First-principles data

CeIBr3 (C2/m) was studied in r2SCAN + spin-orbit coupling, where its valence spin splitting equals 0.00 meV, its valence spin splitting coefficient α equals 0.00 eV Å, its conduction spin splitting equals 0.00 meV and its conduction spin splitting coefficient α equals 0.00 eV Å.
Within r2SCAN, Pd3Ga7 (Im-3m) is found to have a volume of 16.9 Å³/atom.
orthorhombic AgRbH2Cl4 (I222) was studied in r2SCAN+rVV10, where its hole mass (along c) equals 4.6 m_e, its hole mass (along b) equals 6.0 m_e and its hole mass (along a) equals 7.3 m_e.
Within r2SCAN, Pt2Cu3 (R-3m) is found to have an elastic constant (C11) of 357 GPa, an elastic constant (C12) of 144 GPa, an elastic constant (C13) of 136 GPa, an elastic constant (C33) of 321 GPa, an elastic constant (C44) of 57.3 GPa and an elastic constant (C14) of -24.5 GPa.
Within r2SCAN + spin-orbit coupling, trigonal PtSrPoO6 (P312) is found to have a valence spin splitting of 130 meV, a conduction spin splitting of 13 meV and a conduction spin splitting coefficient α of 0.20 eV Å.
CaMgAuAl (C2/m) was studied in r2SCAN, where its field gradient Vzz (Ca) equals 2.70 ×10²¹ V/m², its field gradient's asymmetry (Ca) equals 0.71, its quadrupole coupling size (Ca) equals 2.67 MHz, its highest NQR line (Ca) equals 0.541 MHz, its field gradient Vzz (Mg) equals 1.42 ×10²¹ V/m² and its field gradient's asymmetry (Mg) equals 0.68.
rhombohedral Al2Au4ScY (R-3m) was studied in r2SCAN, where its permittivity at 633 nm (ε1) equals -8.1 and its permittivity at 633 nm (ε2) equals 15.
Within r2SCAN shifted to the HSE06 gap, orthorhombic LaH2At (Pmmn) is found to have a refractive index at long wavelengths of 2.63, an electronic permittivity of 6.92, a refractive index at 589 nm of 2.86, a birefringence at long wavelengths of 0.085, a birefringence at 589 nm of 0.145 and a Abbe number of 8.3.